Simulation summary

1. Ga1 N1, N–B complex (N_{i}–B_{Ga}), charge 0, spin 1/2, about Cs symmetry, nucleus: Ga with 5 N at 1.98 to 2.17 Å, 2.17 Å from the atom with the most spin: HSE06 hybrid DFT (remark: the isotropic part lacks core polarization) gallium-69 contact hyperfine constant -22.0 MHz, anisotropic part (A∥ − a_iso)/2 of the ⁶⁹Ga hyperfine interaction -1.19 MHz
2. Ga1 In1 O4 Zn1 [P2/m], H–vacancy complex (H_{i}–V_{Zn}), Ga and Zn ordered in rows, charge 0, spin 1/2, about C1 symmetry, nucleus: Ga with 4 O at 1.82 to 1.88 Å, 2.69 Å from the atom with the most spin: HSE06 hybrid DFT (remark: this charge is never the stable one; the isotropic part lacks core polarization) gallium-69 contact hyperfine constant -31.4 MHz, anisotropic part (A∥ − a_iso)/2 of the ⁶⁹Ga hyperfine interaction 0.23 MHz
3. beta-Ga2O3 [C2/m], vacancy of Ga, charge +1, spin 1, on the Ga site with 4 O at a mean 1.84 Å, about C1 symmetry, nucleus: Ga with 5 O at 1.88 to 2.05 Å, part of the defect, 3.5 Å from the atom with the most spin: r²SCAN on HSE06 geometries (remark: a lower, rearranged state exists; the state is in doubt; the isotropic part lacks core polarization; in a test radical the isotropic part was over 25% off the all-electron value) gallium-69 contact hyperfine constant -4.44 MHz, anisotropic part (A∥ − a_iso)/2 of the ⁶⁹Ga hyperfine interaction 0.36 MHz